PBEsol on HSE06 geometries gives a titanium dopant on a hafnium site paired with an oxygen self-interstitial in orthorhombic hafnia (HfO2) (space group Pca21) (charge -1, spin 1/2, about C1 symmetry, nucleus: Hf with 7 O at 2.06 to 2.23 Å, 2.06 Å from the atom with the most spin) (remark: this charge is never the stable one; the electron may be partly the host's own; the isotropic part lacks core polarization) an isotropic ¹⁷⁷Hf hyperfine coupling a of -5.82 MHz and an axial ¹⁷⁷Hf hyperfine coupling b (A∥ = a + 2b) of -0.30 MHz.